DFT results

At the r2SCAN+rVV10 level, the reaction HfCl4 → HfCl3* + Cl* at a full inhibitor layer of benzoic acid (bound by PhCOOH + OH* → C7H5O2* + H2O; 5.0 per nm²) on non-crystalline HfO2 with 6.7 surface OH groups per square nanometer (A = 1.19 nm² per cell) (remark: one patch of a glass that a learned potential made) shows a reacting Hf-O distance at the transition state of 2.17 Å, a reacting Cl-Hf distance at the transition state (shorter of two) of 2.52 Å and a reacting Cl-Hf distance at the transition state (longer of two) of 3.18 Å.